Computed values

Compound & Case & Functional & Remark & Result \\
\hline
initially bare amorphous HfO$_{2}$ surface modified by 5.0 added HBr per nm² & recoil ejection of H2O from the surface, H$_{2}$O launched as a whole along the outward normal, its O having 1 bond to surface Hf and lying 3.60 Å below the outermost atom, 1.19 nm² surface cell, T = 0 K & DFT-r2SCAN & not checked against measurements; a learned potential made the glass & rigid separation energy of neutral H$_{2}$O from the surface (no atoms relaxed) 1.56 eV \\
Si(111), with one H on each top Si atom, then modified (H replaced by Br: 0.9 per nm²) & recoil ejection of SiBr from the surface, kick along the outward normal to the group SiBr as a whole, which has 3 Si-Si bonds to the surface and whose Si lies 2.26 Å below the highest atom, 1.15 nm² cell at 0 K & DFT-r2SCAN & this method missed its lab check on differences between elements' cohesive energies & rigid separation energy of neutral SiBr from the surface (no atoms relaxed) 6.31 eV \\
bare Al(100) & recoil ejection of Al from the surface, kick along the outward normal to the Al atom, which has 12 Al-Al bonds to the surface and lies 2.03 Å below the highest atom, 1.27 nm² cell at 0 K & r²SCAN+rVV10 on r²SCAN geometries & the same calculation in r2SCAN missed its lab check on differences between elements' cohesive energies; not converged with the k-mesh & unrelaxed binding energy of Al (cost of removal as a neutral atom, all atoms fixed) 5.04 eV \\
rearranged form of fluorinated wurtzite ZnO(10-10), with F & recoil ejection of F from the surface, kick along the outward normal to the F atom, which has 3 F-Zn bonds to the surface and lies 1.93 Å below the highest atom, 1.34 nm² cell at 0 K & DFT-r2SCAN & not checked against measurements & unrelaxed binding energy of F (cost of removal as a neutral atom, all atoms fixed) 6.25 eV \\